Computed values

the reaction Ru(Me-amd)2(CO)2* + O* → Ru(CH3NC(CH2)NCH3)(Me-amd)(CO)2* + OH* on Ru(10-11), Me-amd: N,N'-dimethylacetamidinate
functional: r²SCAN+rVV10//rev-vdW-DF2
remark: the same calculation in rev-vdW-DF2 missed its lab check; the barrier may be too low, as DFT didn't follow the whole path
barrier height from the separately adsorbed reactants: 1.18 eV

the reaction RhCl(PF3)2* + B* → Rh(PF3)2* + BCl* on Rh(111)
functional: r²SCAN+rVV10//rev-vdW-DF2
remark: the same calculation in rev-vdW-DF2 missed its lab check; the slab's lower magnetic state isn't used
barrier height from the separately adsorbed reactants: 0.63 eV

the reaction TiI4* + AlH3* → AlH3I* + TiI3* on Al-terminated γ-TiAl(110)
functional: optB88-vdW//rev-vdW-DF2
remark: the same calculation in rev-vdW-DF2 missed its lab check; an adsorbed state has a lower form, perhaps behind a barrier; only an estimate, as no saddle converged; further bonds break past the saddle
barrier height from the separately adsorbed reactants: 0.00 eV

conversion of adsorbed Ir(acac)3 and adsorbed atomic oxygen into adsorbed Ir(CH3C(O)CC(CH3)O)(acac)2 and adsorbed OH on Ir(211), acac: acetylacetonate
functional: optB88-vdW//rev-vdW-DF2
remark: the same calculation in rev-vdW-DF2 missed its lab check
barrier height from the separately adsorbed reactants: 1.24 eV

reaction TiBr4* + SiCl3* → TiBr3* + SiBrCl3* on Si/Ti-terminated C54-TiSi2(131) (axes a < b < c)
functional: rev-vdW-DF2
remark: this method missed its lab check; close to its periodic image, so may depend on the cell's size; further bonds break past the saddle; the top lies below the separated reactants or products
barrier height from the separately adsorbed reactants: 1.43 eV

surface step NH3* + F* → NH2* + HF* on an Mo(110) slab carrying 10.7 preadsorbed F atoms per nm², surface cell area 1.12 nm²
functional: RPBE//rev-vdW-DF2
remark: the layer rearranges into a higher form than its reference, and a lower one may exist; the layer has a lower arrangement that the search missed
barrier height from the separately adsorbed reactants: 1.24 eV

cyclo[CH(O)CHCHCHCHCHCHCH](ads) + O(ads) → cyclo[C(O)CHCHCHCHCHCHCH](ads) + OH(ads) on Cu(111)
functional: optB88-vdW//rev-vdW-DF2
remark: the same calculation in rev-vdW-DF2 missed its lab check
barrier height from the separately adsorbed reactants: 0.91 eV

chlorine abstraction from CpTiCl3* by AlH3* yielding CpTiCl2* and AlH3Cl* on the Al-terminated (110) surface of Al3Ti
functional: optB88-vdW//rev-vdW-DF2
remark: the same calculation in rev-vdW-DF2 missed its lab check; only an estimate, as no saddle converged
barrier height from the separately adsorbed reactants: 0.56 eV

WOF4* + Zn* → WOF3* + ZnF* on W(110)
functional: RPBE//rev-vdW-DF2
remark: only an estimate, as no saddle converged; the top lies below the separated reactants or products
barrier height from the separately adsorbed reactants: -0.11 eV

Nb(CH3)2(a) + H(a) → Nb(CH3)(a) + CH4(a) on NbSi2(10-12) (Si-terminated)
functional: optB88-vdW//rev-vdW-DF2
remark: the same calculation in rev-vdW-DF2 missed its lab check; a bond is so stretched that an adsorbate may be little more than its pieces; the surface itself rearranges; the saddle is only one stage's, and another may be higher; the path may not begin at the reactant's pose; DFT didn't follow the whole path
barrier height from the separately adsorbed reactants: 0.84 eV

reaction Ta((CH3)3CNH)(NH2)* + H* → Ta(NH2)* + (CH3)3CNH2* on N-terminated ε-TaN(10-11)
functional: rev-vdW-DF2
remark: this method missed its lab check
barrier height from the separately adsorbed reactants: 2.21 eV

the reaction H2* + Cl* → HCl* + H* on Mo/N-terminated β-Mo2N(001)
functional: rev-vdW-DF2
remark: this method missed its lab check
barrier height from the separately adsorbed reactants: 1.65 eV